r2SCAN meta-GGA predicts that an In atom (with a share of the trapped electrons; neighbours O at 2.13, 2.18, 2.29 and 2.38 Å; nearest metal In at 2.83 Å; 3.25 Å from the defect) at interstitial H (charge -1; as a hydroxyl; nearest metals In at 2.4 Å, Zn at 2.5 Å, In at 2.7 Å, In at 2.9 Å and In at 2.9 Å) in amorphous In-Zn oxide (In:Zn = 5:1) (remark: such values missed their lab check, which had only other elements; a learned potential made the glass; it may ionize in a larger cell; metals trap two of the electrons, and in HSE06 such forms are almost never as stable as charge +1) has a quadrupole coupling C_Q of ¹¹⁵In of -299 MHz and a field-gradient asymmetry η of 0.86.
LAK on r2SCAN geometries predicts that an In atom (bonded to 7 O; 3.89 Å from the defect) at an O vacancy holding one H (charge -1; as H on metal; the missing O was bonded to 3 In; nearest metals In at 1.7 Å, In at 1.9 Å, In at 2.2 Å, In at 3.3 Å and In at 3.7 Å) in glassy In2O3 (remark: such values missed their lab check, which had only other elements; a learned potential made the glass; the structure isn't a minimum in HSE06; it may ionize in a larger cell; metals trap two of the electrons, and in HSE06 such forms are almost never as stable as charge +1; the sign means little, as η is near 1) has a quadrupole coupling C_Q of ¹¹⁵In of 141 MHz.
r2SCAN meta-GGA gives an In atom (bonded to 5 O; 2.46 Å from the defect) at an O vacancy with one H 4.6 Å away (charge -1; as H on metal; the missing O was bonded to 3 In and 1 Zn; the metals nearest to the vacant site are In at 1.7 Å, In at 2.3 Å, In at 2.5 Å, In at 2.5 Å and Zn at 3.5 Å) in amorphous InZnO_x (In/Zn = 1/1) (remark: such values missed their lab check, which had only other elements; a learned potential made the glass; it may ionize in a larger cell; metals trap two of the electrons, and in HSE06 such forms are almost never as stable as charge +1; the sign means little, as η is near 1) a quadrupole coupling C_Q of ¹¹⁵In of 156 MHz and a field-gradient asymmetry η of 0.91.
HSE06 on r2SCAN geometries predicts that an In atom (bonded to 6 O; 3.83 Å from the defect) at interstitial H (charge -1; as H on metal; nearest metals Ga at 1.6 Å, In at 2.3 Å, In at 2.9 Å, In at 3.5 Å and In at 3.6 Å) in amorphous InGaO_x (In/Ga = 2/1) (remark: such values missed their lab check, which had only other elements; a learned potential made the glass; usually not the lowest form at this charge; includes a lasting rearrangement of the glass) has a quadrupole coupling C_Q of ¹¹⁵In of 193 MHz.
HSE06 on r2SCAN geometries predicts that an In atom (bonded to 5 O; 3.79 Å from the defect) at interstitial H (charge -1; as a hydroxyl; nearest metals Zn at 2.5 Å, In at 2.5 Å, Zn at 2.5 Å, In at 2.9 Å and Zn at 3.1 Å) in amorphous InZnO_x (In/Zn = 2/1) (remark: such values missed their lab check, which had only other elements; a learned potential made the glass; it may ionize in a larger cell; metals trap two of the electrons, and in HSE06 such forms are almost never as stable as charge +1) has a quadrupole coupling C_Q of ¹¹⁵In of 312 MHz.
r2SCAN meta-GGA gives an In atom (bonded to 5 O; 3.61 Å from the defect) at an O vacancy holding one H (charge -1; as H on metal; the missing O was bonded to 3 Ga; nearest metals Ga at 2.0 Å, Ga at 2.2 Å, Ga at 2.2 Å, Ga at 3.4 Å and In at 3.5 Å) in amorphous In-Ga oxide (In:Ga = 1:5) (remark: such values missed their lab check, which had only other elements; a learned potential made the glass; it may ionize in a larger cell; metals trap two of the electrons, and in HSE06 such forms are almost never as stable as charge +1) a quadrupole coupling C_Q of ¹¹⁵In of -289 MHz and a field-gradient asymmetry η of 0.73.
LAK on r2SCAN geometries gives an In atom (bonded to 6 O; to 5 O without the defect; 3.92 Å from the defect) at an O vacancy holding one H (charge -1; as H on metal; the missing O was bonded to 4 In; nearest metals In at 1.6 Å, In at 2.0 Å, In at 2.3 Å, In at 2.7 Å and In at 3.8 Å) in amorphous In-Ga-Zn-O (In:Ga:Zn = 4:1:1) (remark: such values missed their lab check, which had only other elements; a learned potential made the glass; it may ionize in a larger cell; metals trap two of the electrons, and in HSE06 such forms are almost never as stable as charge +1) a quadrupole coupling C_Q of ¹¹⁵In of -226 MHz.
HSE06 on r2SCAN geometries gives an In atom (bonded to 5 O at 2.05 to 2.47 Å) in amorphous In-Ga-Zn oxide (In:Ga:Zn = 3:1:1) (defect-free, quenched sample 7) (remark: such values missed their lab check, which had only other elements; a learned potential made the glass) a quadrupole coupling C_Q of ¹¹⁵In of -349 MHz.
r2SCAN meta-GGA gives an In atom (bonded to 5 O at 2.09 to 2.35 Å) in amorphous In-Ga-Zn-O (In:Ga:Zn = 10:1:1) (defect-free, melt-quenched sample 5) (remark: such values missed their lab check, which had only other elements; a learned potential made the glass) a quadrupole coupling C_Q of ¹¹⁵In of -249 MHz and a field-gradient asymmetry η of 0.11.
r2SCAN meta-GGA predicts that an In atom (with a share of the trapped electrons; neighbours O at 2.08, 2.18 and 2.24 Å; nearest metal In at 2.97 Å; 1.56 Å from the defect) at an O vacancy (charge 0; the missing O was bonded to 3 In; nearest metals In at 1.6 Å, In at 2.2 Å, In at 2.6 Å, In at 2.8 Å and Ga at 3.0 Å) in amorphous In-Ga oxide (In:Ga = 3:1) (remark: such values missed their lab check, which had only other elements; a learned potential made the glass) has a quadrupole coupling C_Q of ¹¹⁵In of -290 MHz and a field-gradient asymmetry η of 0.45.
HSE06 on r2SCAN geometries predicts that an In atom (bonded to 6 O at 2.07 to 2.54 Å) in amorphous InGaO_x (In/Ga = 1/2) (defect-free, melt-quenched sample 6) (remark: such values missed their lab check, which had only other elements; a learned potential made the glass) has a quadrupole coupling C_Q of ¹¹⁵In of 301 MHz.
r2SCAN meta-GGA predicts that an In atom (bonded to 5 O; 3.93 Å from the defect) at an O vacancy (charge 0; the missing O was bonded to 2 In and 2 Zn; nearest metals In at 1.5 Å, Zn at 1.9 Å, Zn at 2.4 Å, In at 2.5 Å and Zn at 2.9 Å) in amorphous In-Zn oxide (In:Zn = 1:2) (remark: such values missed their lab check, which had only other elements; a learned potential made the glass; includes a lasting rearrangement of the glass) has a quadrupole coupling C_Q of ¹¹⁵In of 103 MHz and a field-gradient asymmetry η of 0.45.